| crystal | symmetry | system | experiment | functional | result |
|---|---|---|---|---|---|
| EuHBr | P4/nmm, tetragonal | at a temperature of 300 K | - | r2SCAN | lattice thermal conductivity 3.0 W/m-K; κ_lat without phonon-isotope scattering 3.0 W/m-K; lattice thermal conductivity at a grain size of 100 nm 2.4 W/m-K; lattice thermal diffusivity α_L 2.0 mm²/s; constant-volume heat capacity 1.50 MJ/(m³ K); heat-capacity-weighted anharmonic linewidth (% of frequency) 3.0 |
| ScHBrCl | P63mc | at 600 K | - | r2SCAN+rVV10 | lattice thermal conductivity κ_L in the a direction 6.5 W/m-K; phonon thermal conductivity along b 6.5 W/m-K; c-axis lattice thermal conductivity 0.69 W/m-K |
| Ta2O5 | Cm, monoclinic | at a temperature of 300 K | Ta2O5 (phase not stated): thermal conductivity 0.2 W/(m K) (thin film coating, photothermal displacement) | r2SCAN | lattice thermal conductivity 2.4 W/m-K; κ_lat without phonon-isotope scattering 2.4 W/m-K; lattice thermal conductivity at a grain size of 100 nm 2.0 W/m-K; lattice thermal diffusivity α_L 1.0 mm²/s; constant-volume heat capacity 2.38 MJ/(m³ K); heat-capacity-weighted anharmonic linewidth (% of frequency) 3.2 |
| CsTmZnTe3 | Cmcm, orthorhombic | at a temperature of 300 K | - | r2SCAN+rVV10 | lattice thermal conductivity κ_L in the a direction 2.0 W/m-K; phonon thermal conductivity along b 0.49 W/m-K; c-axis lattice thermal conductivity 1.2 W/m-K |